{"compound": "SiC", "space_group": "P-6m2", "system": "+2% uniaxial strain along [1-100]", "lab value": "unstrained SiC (α, P63mc): electron mass = 0.6 m_e (averaged effective mass)", "method": "rev-vdW-DF2", "me* [mₑ]": 0.37}
{"compound": "cubic lanthanum aluminate", "system": "(001) plane strained biaxially by +2%", "method": "GGA-PBE", "minimum optical phonon frequency ω_min at the Γ point (imaginary modes negative) [1/cm]": 111.6}
{"compound": "Ti3Fe5", "space_group": "Im-3m", "system": "-3% biaxial strain in the (001) plane", "method": "EAM (force field)", "average volume per atom [Å³/atom]": 13.1}
{"compound": "GeSb (germanium antimonide)", "space_group": "Fm-3m, No. 225", "system": "(001) plane strained biaxially by +1%", "method": "r²SCAN", "remark": "doubtful", "density of states at the Fermi energy [states/eV per atom]": 0.478}
{"compound": "Sr2ZrSnO6", "space_group": "I4/m", "method": "LDA+U", "remark": "doubtful", "orientationally averaged effective hole mass (harmonic average) [mₑ]": 2.598}
{"compound": "CaBa3N2O", "space_group": "P4/mmm, No. 123", "method": "MACE-MPA-0 (machine-learned potential)", "remark": "without LO-TO splitting", "highest optical phonon frequency at Γ [1/cm]": 367}
{"compound": "PdPtNi2", "space_group": "P2/m", "method": "SevenNet-0 (machine-learned potential)", "E_form [eV per atom]": 0.01}
{"compound": "GaInO3", "space_group": "R3c, No. 161", "system": "uniaxial strain ε = +4.5% along [0001]", "lab value": "unstrained GaInO3 (β-Ga2O3 type, C2/m): band gap = 3.3 eV (approximate)", "method": "r²SCAN", "calculated energy gap [eV]": 2.24}
{"compound": "MgP2SnS6", "system": "two-dimensional structure", "method": "HSE06@PBE", "calculated energy gap [eV]": 2.62}
{"compound": "GdSr2SbO6", "space_group": "Fm-3m, No. 225", "method": "PBE+U", "average volume per atom [Å³/atom]": 15.2}
{"compound": "HfZrSn2O6", "space_group": "R3m, No. 160", "method": "GGA-PBEsol", "calculated energy gap [eV]": 2.67}
{"compound": "cubic TiS2", "space_group": "Fd-3m", "system": "at 4 GPa", "lab value": "TiS2 (CdI2 type, P-3m1) at ambient pressure: band gap = 0.3 eV (single crystal)", "method": "HSEsol", "calculated energy gap [eV]": 0.00}
{"compound": "ordered Ge0.25Si0.75", "space_group": "Fmm2, No. 42", "method": "GGA-PBEsol", "arithmetic mean of the Voigt and Reuss shear moduli [GPa]": 42.98, "E_VRH [GPa]": 108.6}
{"compound": "ScGe2SbTe5", "space_group": "P3m1, No. 156", "method": "rev-vdW-DF2", "remark": "doubtful", "me* [mₑ]": 0.60}
{"compound": "Sn5Pd6Eu3", "space_group": "Pmmn, No. 59", "method": "PBE+U", "maximum site-projected spin moment [Bohr magnetons]": 6.740}
{"compound": "AgInTe2 (silver indium telluride)", "space_group": "P-4m2, No. 115", "system": "applied [001]–[110] shear of +3.6%", "lab value": "unstrained AgInTe2 (chalcopyrite, I-42d): band gap = 0.96 eV", "method": "MS2", "remark": "doubtful: so small a gap may close between the k-points", "calculated energy gap [eV]": 0.03}